First-principles data

Within r²SCAN+U, YCo(BO3)2 (space group C2/c, monoclinic) is found to have a density of 4.63 g/cm³ and an energy above competing phases of 66 meV/atom.
Within r²SCAN+U, AgMnF6 (space group P-1) is found to have a volume of 13 Å³/atom.
BaInGaO4 (space group I-4, tetragonal) was studied in r²SCANh, where its volume equals 17 Å³/atom.
Within DFT-HSE06, Al2ZrO5 (space group Pmmn, orthorhombic) is found to have a calculated band gap of 5.3 eV.